Calculated properties

According to r²SCAN, Cl substituting for Sc at the Σ11 (113)[1-10] symmetric tilt grain boundary in L12 Al3Sc (substituting on the most open Sc site, one solute atom per 1.11 nm²) (remark: not checked against measurements; the solute relaxes over 1 Å off that site) has an impurity segregation energy with respect to a substitutional lattice site in bulk Al$_{3}$Sc (negative if bound) of -0.40 eV.